DFT results

Compound	Symmetry	Case	Method	Remark	Result
HfZrN	Cmmm	-0.8% biaxial strain in the (100) plane	PBE	doubtful: it includes the strain energy of another functional's geometry	E(ε) − E(0) 8.156 meV per atom
Ba3ZrHf2O9	P4/mmm	+1% biaxial strain in the (001) plane	PBEsol	-	E(ε) − E(0) 3.085 meV per atom; mean in-plane stress σ$_{∥}$ (positive = tensile) 3.650 GPa
ordered Zr$_{0.25}$Ti$_{0.75}$O$_{2}$	Cm	(100)-plane biaxial strain: +1.6%	r2SCAN+D3(BJ)-ATM	-	E(ε) − E(0) 5.170 meV per atom; mean in-plane stress σ$_{∥}$ (positive = tensile) 4.048 GPa
ordered Hf$_{0.25}$Ti$_{0.75}$O$_{2}$	C222	(100)-plane biaxial strain: +3%	PBEsol	-	E(ε) − E(0) 13.06 meV per atom; mean in-plane stress σ$_{∥}$ (positive = tensile) 5.991 GPa
InGaO$_{3}$	R3c	+2% biaxial strain parallel to (10-10), zero out-of-plane strain	MACE-MPA-0 (machine-learned potential)	-	E(ε) − E(0) 9.580 meV per atom; mean in-plane stress σ$_{∥}$ (positive = tensile) 6.361 GPa
Pb$_{2}$GeSe$_{3}$	P-3m1	shear strain of +3.6% between the [0001] and [1-100] directions	LDA	-	E(ε) − E(0) 5.785 meV per atom; shear stress component 2.037 GPa
ordered LiTa$_{0.5}$Nb$_{0.5}$O$_{3}$	R3	uniaxial strain ∥ [11-20]: -4.5%	PBEsol	-	E(ε) − E(0) 13.25 meV per atom; uniaxial stress (+ tensile, − compressive) -8.533 GPa
IrCu$_{3}$Al$_{8}$	C222	(001)-plane biaxial strain: +2%	MACE-MPA-0 (machine-learned potential)	-	E(ε) − E(0) 7.257 meV per atom; mean in-plane stress σ$_{∥}$ (positive = tensile) 3.641 GPa
SiC$_{2}$ (silicon dicarbide)	P-3m1	(0001)-plane biaxial strain: -0.5%	PET-OMAD-S (machine-learned potential)	-	E(ε) − E(0) 0.844 meV per atom; mean in-plane stress σ$_{∥}$ (positive = tensile) -2.940 GPa
ScRu$_{2}$	P6$_{3}$/mmc	(10-10)-plane biaxial strain: +0.75%	PET-OMat-S (machine-learned potential)	-	E(ε) − E(0) 1.227 meV per atom; mean in-plane stress σ$_{∥}$ (positive = tensile) 1.564 GPa
Mg$_{4}$Zn$_{3}$O$_{7}$	R3m	+1% biaxial strain parallel to (0001), zero out-of-plane strain	rigid-ion Morse (force field)	-	E(ε) − E(0) 2.430 meV per atom; mean in-plane stress σ$_{∥}$ (positive = tensile) 4.072 GPa
HfZr2TiO8	P-42m	-1.5% biaxial strain in the (001) plane	PET-OMat-S+D3(BJ) (machine-learned potential)	-	E(ε) − E(0) 6.294 meV per atom; mean in-plane stress σ$_{∥}$ (positive = tensile) -6.262 GPa
alpha-PbO2-type stannic oxide	-	(010)-plane biaxial strain: +1%	rigid-ion Morse (force field)	-	E(ε) − E(0) 2.740 meV per atom; mean in-plane stress σ$_{∥}$ (positive = tensile) 3.677 GPa
Mo$_{2}$Co$_{2}$Ni	I4/mmm	+2.25% biaxial strain parallel to (110), zero out-of-plane strain	CHGNet 0.3.0 (machine-learned potential)	-	E(ε) − E(0) 18.95 meV per atom; mean in-plane stress σ$_{∥}$ (positive = tensile) 10.17 GPa
hcp cobalt	P6$_{3}$/mmc	(0001)-plane biaxial strain: +0.8%	PET-OMat-S (machine-learned potential)	-	E(ε) − E(0) 1.540 meV per atom; mean in-plane stress σ$_{∥}$ (positive = tensile) 2.834 GPa
GeSi4C5	Cm	+3% uniaxial strain along [010], other dimensions held	RPBE+D3	doubtful: it includes the strain energy of another functional's geometry	E(ε) − E(0) 7.706 meV per atom